First-principles data

We ran GGA-PBEsol on a Ni(Al) center in D0c AlPt₃ (12.5% Ni doping) and found that its density of states N(E) averaged over approximately EF ± 0.4 eV is 0.800 states/eV per atom.
We ran r2SCAN+rVV10 on a neutral V(Nb) center in NbNa₃S₂Se₂ (Fmm2) (32 atoms per supercell) and found that its net magnetic moment of the simulation cell (spin only) is 1 μ_B and its maximum local spin moment is 0.394 μ_B.